{"compound": "ScTlGeCl6", "system": "(11-20) film, about 10 Å thick (on the ordered crystal's own axes), with Br for the outermost Cl", "method": "N12-SX", "calculated energy gap [eV]": 4.10}